First-principles data

* NbVS2Se2, 2D sheet: MACE-MPA-0 (machine-learned potential) (remark: doubtful: the cell and its end members may not have kept one structure) E_mix (reference: VSSe and NbSSe sheets of the same type) 15.22 meV/atom